Bi₂O₆Sc in P-62m by r²SCAN -> density 9.38 g/cc, energy relative to competing phases 278 meV per atom, cohesive energy per atom 4.35 eV per atom, electronic density of states at the Fermi level N(EF) 0.22 per eV per atom
Na₂NiO₂ in I4/mmm by r2SCAN+U -> density 3.27 g/cc, energy relative to competing phases 56 meV per atom
zirconium(IV) sulfide (ZrS₂) in P2₁/m, without spin polarization by r2SCAN+rVV10 -> density 4.24 g/cc, cohesive energy per atom 5.83 eV per atom [experiment: ZrS2 (P-3m1): density = 3.81 g/cm³, cohesive energy = 5.98 eV per atom (heats of formation)]
CoN₅Ti₂Y₂ in C2/m by r²SCAN -> density 5.78 g/cc, energy relative to competing phases 123 meV per atom, cohesive energy per atom 6.10 eV per atom, electronic density of states at the Fermi level N(EF) 0.09 per eV per atom
Rh2Se3 in Pbcn, no spin by r2SCAN+rVV10 -> density 8.11 g/cc, cohesive energy per atom 4.47 eV per atom, electronic density of states at the Fermi level N(EF) 0.065 per eV per atom
AlCuMgTe₃ in P2₁/c by r2SCAN+rVV10 -> density 5.15 g/cc, energy relative to competing phases 96 meV per atom, cohesive energy per atom 3.38 eV per atom
GaNO₄Sn in Pc by r2SCAN+rVV10 -> density 5.14 g/cc, energy relative to competing phases 482 meV per atom, cohesive energy per atom 4.39 eV per atom
Fe₃W in P6₃/mmc, without spin polarization by r²SCAN -> density 12.85 g/cc, cohesive energy per atom 4.99 eV per atom, electronic density of states at the Fermi level N(EF) 1.536 per eV per atom
nickel aluminum oxide (NiAl₂O₄) in I-42d by r²SCAN -> density 4.53 g/cc, energy relative to competing phases -10 meV per atom, cohesive energy per atom 6.02 eV per atom [experiment: NiAl2O4 (spinel, Fd-3m): density = 4.52 g/cm³ (X-ray density)]
GaMn₂N₆YZr₂ in Cm by r²SCAN -> density 5.77 g/cc, energy relative to competing phases 110 meV per atom, cohesive energy per atom 5.67 eV per atom
AuBO2 in I-4m2 by r²SCAN -> density 9.94 g/cc, energy relative to competing phases 282 meV per atom, cohesive energy per atom 5.16 eV per atom
Cu₃Li₇Na₄SiTe₉ in C222₁ by HSEsol -> density 4.42 g/cc, energy relative to competing phases 52 meV per atom
FeMnSi₅ in Pm by r²SCAN -> density 4.54 g/cc, energy relative to competing phases 71 meV per atom, cohesive energy per atom 4.61 eV per atom, electronic density of states at the Fermi level N(EF) 0.30 per eV per atom
Mn₃S₄Sr in P2/c by r²SCAN -> density 3.32 g/cc, cohesive energy per atom 4.27 eV per atom
N₄Nb₃ in C2/c, without spin polarization by r²SCAN -> density 6.92 g/cc, cohesive energy per atom 6.69 eV per atom, electronic density of states at the Fermi level N(EF) 0.174 per eV per atom
Co₄Mo₄Si₇ in I4/mmm by r²SCAN -> density 7.38 g/cc, energy relative to competing phases 23 meV per atom, cohesive energy per atom 5.37 eV per atom, electronic density of states at the Fermi level N(EF) 0.47 per eV per atom
Ge₃SiTe₅ in Pc by r2SCAN+rVV10 -> density 5.55 g/cc, energy relative to competing phases 37 meV per atom, cohesive energy per atom 3.32 eV per atom, electronic density of states at the Fermi level N(EF) 0.12 per eV per atom
FeSnSe3 in P-1 by r2SCAN+rVV10 -> density 5.90 g/cc, energy relative to competing phases 98 meV per atom, cohesive energy per atom 3.63 eV per atom
Mg₃O₅Ru in Pmma by r²SCAN -> density 4.43 g/cc, energy relative to competing phases 45 meV per atom, cohesive energy per atom 5.18 eV per atom
CrS₆Ti₂V₂ in R-3 by r²SCAN -> density 3.98 g/cc, energy relative to competing phases 42 meV per atom, cohesive energy per atom 4.99 eV per atom, electronic density of states at the Fermi level N(EF) 0.36 per eV per atom
CTiV₂ in P4/nmm by r²SCAN -> density 5.49 g/cc, energy relative to competing phases 29 meV per atom, cohesive energy per atom 5.90 eV per atom, electronic density of states at the Fermi level N(EF) 0.67 per eV per atom
As₂Mn₂Mo in Cm by r2SCAN+rVV10 -> density 7.28 g/cc, cohesive energy per atom 4.15 eV per atom, electronic density of states at the Fermi level N(EF) 0.36 per eV per atom
AlMg₃N₄Sc in C2/c by r²SCAN -> density 3.18 g/cc, cohesive energy per atom 4.89 eV per atom
Mn₂O₄V in Cm by r2SCAN+U -> density 4.76 g/cc